LAK on r2SCAN geometries predicts that an O atom (neighbours Zn at 1.94 Å (which has 4 O), Zn at 1.95 Å (4 O), In at 2.03 Å (5 O); 2.83 Å from the defect) at an O vacancy holding one H (charge -1; as H on metal; the missing O was bonded to 1 In, 1 Ga and 1 Zn; nearest metals Zn at 1.6 Å, Ga at 2.0 Å, In at 2.5 Å, Ga at 3.2 Å and Zn at 3.7 Å) in a-InGaZnO4 at a low density of 4.75 g/cm³ (remark: such values missed their lab check; a learned potential made the glass; metals trap two of the electrons, and in HSE06 such forms are almost never as stable as charge +1; the sign means little, as η is near 1) has a quadrupole coupling C_Q of ¹⁷O of 3.71 MHz and a field-gradient asymmetry η of 0.91.